DFT results

We ran DFT-PBEsol on substitutional W on the Ga site (WGa) in gallium antimonide (1 in 16) (remark: doubtful: a missing or small moment may come from starting with too little spin, or none) and found that its substitution energy is 4.01 eV.
We ran BEEF-vdW on tetragonal Ta4Ru2NiPdSn4 [I-4, No. 82] (remark: doubtful: it includes the strain energy of another functional's geometry) and found that its formation energy from the elements is -0.14 eV/atom.
We ran r2SCAN+D3(BJ) on the (001) surface of orthorhombic MoAl2 [Cmcm, No. 63] (7.3 Å film) and found that its WF is 4.29 eV.
We ran DFT-PBEsol on the (11-20) surface of rhombohedral CdInAsS [R3m, No. 160] (6.3 Å film) and found that its calculated band gap is 1.19 eV.
We ran HISS+SOC on the (100) surface of KBa2BiO5 [Immm] (8.6 Å film) and found that its EA is 1.90 eV.
When the neutral Ar interstitial (Ar_i) in monoclinic MgZnGa [C2/m, No. 12] (24-atom cell) is calculated with DFT-r2SCAN, the DOS within ~0.4 eV of EF is 0.290 states/eV per atom.
When a neutral C vacancy (next to 1 Nb, 3 Ta and 2 V) in VTa2NbC4 [I-4m2] (32-atom cell, from the pure elements) is calculated with DFT-r2SCAN, the defect formation energy is 0.34 eV.
When tetragonal RbAlF2Cl2 [P4/mmm, No. 123] is calculated with GW (G0W0@HSE06), the calculated band gap is 8.83 eV.
When the (100) surface of orthorhombic Sr2CdAs2 [Cmc21, No. 36] (8.8 Å film) is calculated with DFT-r2SCAN, the IP is 3.80 eV.
We ran DFT-HSE06 on the (100) surface of tetragonal BaCaTe4 [P4/nbm, No. 125] (6.9 Å film) and found that its surface energy per unit area is 0.34 J/m².
We ran DFT-PBEsol on monoclinic Rb2TiBr4I2 [C2/m, No. 12] (remark: doubtful) and found that its direction-averaged optical dielectric constant is 5.029 and its directionally averaged long-wavelength refractive index is 2.243.
When the (010) surface of monoclinic ZrTiN [C2/m, No. 12] (7.9 Å film) is calculated with DFT-HSE06, the WF is 3.04 eV.